{"formula": "Ga5SbAs2Se3", "sg": "No. 25", "xc": "HISS", "effective mass of electrons [m_e]": 0.12}